Calculated properties

We ran r2SCAN+rVV10 with HSE06 band edges on Cd on Te's site in Mg3CdTe4 (P-43m) (in the growth that favours it most) and found that its formation energy with Fermi level at valence band top (charge +4) is 0.32 eV, its formation energy with Fermi level at valence band top (charge +3) is 0.21 eV, its formation energy with Fermi level at valence band top (charge +2) is 0.13 eV, its formation energy with Fermi level at valence band top (charge +1) is 1.57 eV, its formation energy with Fermi level at valence band top (charge 0) is 3.06 eV and its formation energy with Fermi level at valence band top (charge -1) is 5.39 eV.
We ran r2SCAN+rVV10 with HSE06 band edges on a H_i center in Hg3Se2Cl2 (#199) (in the growth that favours it most) and found that its formation energy with Fermi level in mid gap is 0.91 eV.
When Cl on O's site in GaVO4 (C2/m) (site 4i at 0.14 0 1.0) is calculated with r2SCAN with HSE06 band edges (remark: further charges may be stable), the zero phonon line (hole capture at charge 0) is 2.49 eV, the relaxation energy (hole capture at charge 0) is 0.54 eV, the mean phonon energy (hole capture at charge 0) is 83 meV, the lower bound on the Huang Rhys factor (hole capture at charge 0) is 6.5, the classical barrier to nonradiative capture (hole capture at charge 0) is 1.77 eV and the emission peak if radiative (hole capture at charge 0) is 1.95 eV.
We ran DFT-r2SCAN on a dilute C_O center in four-layer hexagonal RuBaO3 (remark: with a chemical potential of -2.08 eV for the replaced atom) and found that its heat of solution from its element is 1.29 eV.
We ran r2SCAN+rVV10 with HSE06 band edges on C on Sb's site in Ga4Sb3As (P-43m) (in the growth that favours it most) and found that its formation energy with Fermi level at valence band top (charge 0) is 2.11 eV and its formation energy with Fermi level at valence band top (charge -1) is 2.13 eV.
When a C_P center in In3AsP2 (#9) (site 4a at 0.38 0.42 0.13, in the growth that favours it most) is calculated with r2SCAN+rVV10 with HSE06 band edges, the formation energy with Fermi level in mid gap is 2.36 eV.
When Ni on Cd's site in wurtzite CdSe (P63mc) (in the growth that favours it most) is calculated with r2SCAN+rVV10 with HSE06 band edges, the formation energy with Fermi level in mid gap is 0.69 eV.
When Gd2SiO5 (#14) is calculated with DFT-r2SCAN, the net moment is 0.00 μB per atom.
When a v_Se center in roterbärite (PdCuBiSe3) (site 4a at 0.23 0.13 0.91) is calculated with r2SCAN with HSE06 band edges (remark: further charges may be stable), the unpaired electrons (charge +1) is 1 and the unpaired electrons (charge 0) is 0.00.
We ran DFT-r2SCAN on the VCu3Te2Se2(010) surface (#35) (top layer half a plane of Cu, then Se, from the bulk band edges) and found that its electron affinity is 3.66 eV.
When the (010) surface of SrLa3O4Se3 (Amm2) (ending in SrLa3O4Se3 over SrLa3O4Se3) is calculated with DFT-r2SCAN, the tensile surface stress averaged over directions is -0.6 N/m.
When the Ta_Hf–Al_Hf center in HfO2 (#29) is calculated with PBE0 (remark: some electrons of Al_Hf–Ta_Hf(-3) may be the host's own), the transition level above valence band (-2/-3) is 5.75 eV.
We ran DFT-r2SCAN on the (100) surface of Ni2TiAl (Fm-3m) (ending in TiAl over 2 Ni) and found that its work function is 4.11 eV.
We ran DFT-r2SCAN on the FeSc3C4(001) surface (#71) (top layer Sc, then 2 C) and found that its work function is 2.35 eV.
We ran DFT-r2SCAN on the Ru2YSi2(103) surface (#139) (top layer Ru, then Si) and found that its tensile surface stress averaged over directions is 0.9 N/m.
When a vacancy of Al next to a vacancy of As in zinc-blende AlAs (F-43m) is calculated with DFT-HSE06 (remark: v_Al(+1) can rearrange into a lower defect; v_Al can rearrange into a lower defect), the binding energy (positive if they attract) (Fermi level at the valence band's top) is 1.71 eV.